Simulation summary

rhombohedral Pb3Ge3WO12 in No. 146; GGA-PBEsol; computed minimum vertical band gap: 3.643 eV
LaY4P5 in R-3m; LDA; atomic volume: 22.4 Å^3/atom
monoclinic NbTaAl6 in No. 12, (001)-plane biaxial strain: -1%; GGA-PBE; computed bandgap energy: 0.00 eV
orthorhombic Ag3Al5 in No. 38; PET-OMat-S (machine-learned potential); formation energy: -0.04 eV atom⁻¹